Simulation summary

When YbRhIn5 (#123) is calculated with r²SCAN, the imaginary dielectric function ε_2 (interband only) at 3 eV is 12 and the imaginary dielectric function ε_2 (interband only) at 5 eV is 6.2.
When Ru2ZnGa2 (#127) is calculated with r²SCAN, the imaginary dielectric function ε_2 (interband only) at 0.5 eV is 5.7, the imaginary dielectric function ε_2 (interband only) at 0.75 eV is 27, the imaginary dielectric function ε_2 (interband only) at 1 eV is 41, the imaginary dielectric function ε_2 (interband only) at 1.25 eV is 34, the imaginary dielectric function ε_2 (interband only) at 1.5 eV is 36 and the imaginary dielectric function ε_2 (interband only) at 2 eV is 17.
When Ba2ZnGa4Al3 (#115) is calculated with r²SCAN, the imaginary dielectric function ε_2 (interband only) at 3 eV is 18 and the imaginary dielectric function ε_2 (interband only) at 5 eV is 4.7.
We ran r²SCAN on LaHfAuAs3 (#11) and found that its imaginary dielectric function ε_2 (interband only) at 3 eV is 14 and its imaginary dielectric function ε_2 (interband only) at 5 eV is 9.2.
When Ti2Pd8Ge (Immm) is calculated with r²SCAN, the imaginary dielectric function ε_2 (interband only) at 3 eV is 21 and the imaginary dielectric function ε_2 (interband only) at 5 eV is 6.9.
We ran r²SCAN on YOs2Si2 (#139) and found that its imaginary dielectric function ε_2 (interband only) at 0.5 eV is 45, its imaginary dielectric function ε_2 (interband only) at 0.75 eV is 32, its imaginary dielectric function ε_2 (interband only) at 1 eV is 23, its imaginary dielectric function ε_2 (interband only) at 1.25 eV is 17, its imaginary dielectric function ε_2 (interband only) at 1.5 eV is 11 and its imaginary dielectric function ε_2 (interband only) at 2 eV is 7.7.
When Ca2Pd4GaSi3 (P-4m2) is calculated with r²SCAN, the imaginary dielectric function ε_2 (interband only) at 3 eV is 3.8 and the imaginary dielectric function ε_2 (interband only) at 5 eV is 5.9.
We ran r²SCAN on Cu3Au3Zn2 (Immm) and found that its imaginary dielectric function ε_2 (interband only) at 0.5 eV is 116, its imaginary dielectric function ε_2 (interband only) at 0.75 eV is 85, its imaginary dielectric function ε_2 (interband only) at 1 eV is 36, its imaginary dielectric function ε_2 (interband only) at 1.25 eV is 17, its imaginary dielectric function ε_2 (interband only) at 1.5 eV is 8.7 and its imaginary dielectric function ε_2 (interband only) at 2 eV is 4.4.
When LaCu4Ga8 (I4/mmm) is calculated with r²SCAN, the imaginary dielectric function ε_2 (interband only) at 0.5 eV is 102, the imaginary dielectric function ε_2 (interband only) at 0.75 eV is 64, the imaginary dielectric function ε_2 (interband only) at 1 eV is 61, the imaginary dielectric function ε_2 (interband only) at 1.25 eV is 65, the imaginary dielectric function ε_2 (interband only) at 1.5 eV is 48 and the imaginary dielectric function ε_2 (interband only) at 2 eV is 32.
When Zr4RhZn (#123) is calculated with r²SCAN, the imaginary dielectric function ε_2 (interband only) at 0.5 eV is 64, the imaginary dielectric function ε_2 (interband only) at 0.75 eV is 47, the imaginary dielectric function ε_2 (interband only) at 1 eV is 37, the imaginary dielectric function ε_2 (interband only) at 1.25 eV is 29, the imaginary dielectric function ε_2 (interband only) at 1.5 eV is 26 and the imaginary dielectric function ε_2 (interband only) at 2 eV is 31.
When AuSb2As (#25) is calculated with r²SCAN, the imaginary dielectric function ε_2 (interband only) at 3 eV is 10 and the imaginary dielectric function ε_2 (interband only) at 5 eV is 4.0.
When La4AuAsSe2 (#10) is calculated with r²SCAN+rVV10, the imaginary dielectric function ε_2 (interband only) at 0.5 eV is 41, the imaginary dielectric function ε_2 (interband only) at 0.75 eV is 31, the imaginary dielectric function ε_2 (interband only) at 1 eV is 16, the imaginary dielectric function ε_2 (interband only) at 1.25 eV is 13, the imaginary dielectric function ε_2 (interband only) at 1.5 eV is 10 and the imaginary dielectric function ε_2 (interband only) at 2 eV is 3.4.
We ran r²SCAN on Y4AsSe3 (#139) and found that its imaginary dielectric function ε_2 (interband only) at 3 eV is 2.5 and its imaginary dielectric function ε_2 (interband only) at 5 eV is 7.3.
When LaIrCuGa5 (#44) is calculated with r²SCAN, the imaginary dielectric function ε_2 (interband only) at 0.5 eV is 72, the imaginary dielectric function ε_2 (interband only) at 0.75 eV is 54, the imaginary dielectric function ε_2 (interband only) at 1 eV is 44, the imaginary dielectric function ε_2 (interband only) at 1.25 eV is 32, the imaginary dielectric function ε_2 (interband only) at 1.5 eV is 23 and the imaginary dielectric function ε_2 (interband only) at 2 eV is 23.
We ran r²SCAN on SrAu3Be (#129) and found that its imaginary dielectric function ε_2 (interband only) at 3 eV is 7.8 and its imaginary dielectric function ε_2 (interband only) at 5 eV is 3.9.
We ran r²SCAN on Pt3Si (P4/mbm) and found that its imaginary dielectric function ε_2 (interband only) at 3 eV is 17 and its imaginary dielectric function ε_2 (interband only) at 5 eV is 8.4.